Simulation summary

| formula | space group | functional | result |
|---|---|---|---|
| CoGeOS | P21/m | r²SCAN+rVV10 | electron mass within layers 1.3 m_e; electron density of states mass 4.1 m_e; effective density of conduction states at 300 K 2.1e+20 per cm³; distance to the next conduction band of its spin 0.38 eV; hole mass 0.85 m_e; hole mass within layers 0.57 m_e |
| platinum disulphide (PtS₂) | #14 | r²SCAN+rVV10 | electron mass within layers 0.56 m_e; electron density of states mass 2.0 m_e; effective density of conduction states at 300 K 7.2e+19 per cm³; distance to the next conduction band 0.00 eV; hole mass 0.66 m_e; hole mass within layers 0.53 m_e |
| ScUS₄ | #12 | r²SCAN+rVV10 | electron mass within layers 5.7 m_e; electron density of states mass 5.3 m_e; effective density of conduction states at 300 K 3e+20 per cm³; distance to the next conduction band of its spin 0.12 eV; hole density of states mass 27 m_e; effective density of valence states at 300 K 3.4e+21 per cm³ |
| SrV2O2F8 | C2/m | r²SCAN+rVV10 | electron mass within layers 12 m_e; electron density of states mass 15 m_e; effective density of conduction states at 300 K 1.5e+21 per cm³; distance to the next conduction band 0.00 eV; hole mass 7.3 m_e; hole mass within layers 6.8 m_e |
| CaAu2GeS4 | I222 | r²SCAN+rVV10 | electron mass within layers 0.25 m_e; electron density of states mass 0.33 m_e; effective density of conduction states at 300 K 4.7e+18 per cm³; distance to the next conduction band 1.40 eV; hole mass 0.55 m_e; hole mass within layers 0.60 m_e |
| C14H7N4O12Rb | P-1 | r²SCAN+rVV10 | electron mass within layers 13 m_e; electron density of states mass 9.8 m_e; effective density of conduction states at 300 K 7.7e+20 per cm³; distance to the next conduction band 0.01 eV; hole mass 36 m_e; hole density of states mass 14 m_e |
| Cu₂C₄N₂H₃SCl | #2 | r²SCAN+rVV10 | electron mass within layers 4.5 m_e; electron density of states mass 3.7 m_e; effective density of conduction states at 300 K 1.8e+20 per cm³; distance to the next conduction band 0.11 eV; hole mass 5.7 m_e; hole mass within layers 4.2 m_e |
| RuOCl₂ | #71 | r²SCAN+rVV10 | electron mass within layers 0.32 m_e; electron density of states mass 6.5 m_e; effective density of conduction states at 300 K 4.2e+20 per cm³; distance to the next conduction band of its spin 0.00 eV; hole mass 0.56 m_e; hole mass within layers 0.38 m_e |
| NiBrCl | #31 | r²SCAN+U+rVV10 | electron mass within layers 3.0 m_e; electron density of states mass 16 m_e; effective density of conduction states at 300 K 1.5e+21 per cm³; distance to the next conduction band of its spin 0.01 eV; hole mass 1.3 m_e; hole mass within layers 0.85 m_e |
| C₈H₇CoNO₅ | #2 | r²SCAN+rVV10 | electron mass within layers 49 m_e; electron density of states mass 19 m_e; effective density of conduction states at 300 K 2.1e+21 per cm³; distance to the next conduction band of its spin 0.34 eV; hole density of states mass 21 m_e; effective density of valence states at 300 K 2.4e+21 per cm³ |
| Sn₃GeSe₄ | #6 | r²SCAN+rVV10 | electron mass within layers 0.23 m_e; electron density of states mass 0.51 m_e; effective density of conduction states at 300 K 9.2e+18 per cm³; distance to the next conduction band 0.56 eV; hole mass 0.36 m_e; hole mass within layers 0.26 m_e |
| Nb₂SiTe₄ | #14 | r²SCAN+rVV10 | electron mass within layers 0.33 m_e; electron density of states mass 0.81 m_e; effective density of conduction states at 300 K 1.8e+19 per cm³; distance to the next conduction band 0.08 eV; hole mass 0.90 m_e; hole mass within layers 0.75 m_e |
| metatelluric acid (H₂TeO₄) | #14 | r²SCAN+rVV10 | electron mass within layers 0.57 m_e; electron density of states mass 0.57 m_e; effective density of conduction states at 300 K 1.1e+19 per cm³; distance to the next conduction band 3.58 eV; hole mass 2.5 m_e; hole mass within layers 2.6 m_e |
| NH₄CoPO₄·H₂O | #62 | r²SCAN+U+rVV10 | electron mass within layers 22 m_e; electron density of states mass 24 m_e; effective density of conduction states at 300 K 2.9e+21 per cm³; distance to the next conduction band of its spin 0.00 eV; hole mass 3.1 m_e; hole mass within layers 2.1 m_e |
| GaGeCl | #63 | r²SCAN+rVV10 | electron mass within layers 0.13 m_e; electron density of states mass 0.27 m_e; effective density of conduction states at 300 K 3.6e+18 per cm³; distance to the next conduction band 0.01 eV; hole mass 0.17 m_e; hole mass within layers 0.12 m_e |
| Ag₂RuBr₄F₂ | #12 | r²SCAN+rVV10 | electron mass within layers 4.3 m_e; electron density of states mass 3.6 m_e; effective density of conduction states at 300 K 1.7e+20 per cm³; distance to the next conduction band of its spin 0.05 eV; hole mass 3.3 m_e; hole mass within layers 2.3 m_e |
| PbN₂I₂ | #12 | r²SCAN+rVV10 | electron mass within layers 0.29 m_e; electron density of states mass 0.89 m_e; effective density of conduction states at 300 K 2.1e+19 per cm³; distance to the next conduction band 0.72 eV; hole mass 2.0 m_e; hole mass within layers 1.4 m_e |
| MgCo₂Mn₄O₁₂ | #5 | r²SCAN+U+rVV10 | electron mass within layers 1.9 m_e; electron density of states mass 2.4 m_e; effective density of conduction states at 300 K 9e+19 per cm³; distance to the next conduction band of its spin 0.02 eV; distance to the conduction bottom of the other spin 0.61 eV; hole mass 4.7 m_e |
| InIBr₄ | #15 | r²SCAN+rVV10 | electron mass within layers 1.9 m_e; electron density of states mass 3.5 m_e; effective density of conduction states at 300 K 1.7e+20 per cm³; distance to the next conduction band 0.08 eV; hole mass 3.2 m_e; hole mass within layers 2.3 m_e |
| C₃₄H₂₈CoN₄O₁₀ | #2 | r²SCAN+rVV10 | electron mass within layers 6.0 m_e; electron density of states mass 9.2 m_e; effective density of conduction states at 300 K 7e+20 per cm³; distance to the next conduction band of its spin 0.53 eV; distance to the conduction bottom of the other spin 0.00 eV; hole mass 19 m_e |
| In2SiS3 | P-1 | r²SCAN+rVV10 | electron mass within layers 0.51 m_e; electron density of states mass 1.0 m_e; effective density of conduction states at 300 K 2.6e+19 per cm³; distance to the next conduction band 0.57 eV; hole mass 0.74 m_e; hole mass within layers 0.85 m_e |
| DyYS₂Br₂ | #25 | r²SCAN+rVV10 | electron mass within layers 0.78 m_e; electron density of states mass 1.0 m_e; effective density of conduction states at 300 K 2.5e+19 per cm³; distance to the next conduction band 0.15 eV; hole mass 0.58 m_e; hole mass within layers 0.39 m_e |
| LiTi₃Cl₈ | #8 | r²SCAN+U+rVV10 | electron mass within layers 1.5 m_e; electron density of states mass 7.1 m_e; effective density of conduction states at 300 K 4.8e+20 per cm³; distance to the next conduction band of its spin 0.87 eV; hole mass 5.6 m_e; hole mass within layers 3.7 m_e |
| CaBi2O(BO3)2 | Pnma | r²SCAN+rVV10 | electron mass within layers 0.43 m_e; electron density of states mass 0.72 m_e; effective density of conduction states at 300 K 1.5e+19 per cm³; distance to the next conduction band 0.15 eV; hole mass 0.89 m_e; hole mass within layers 0.81 m_e |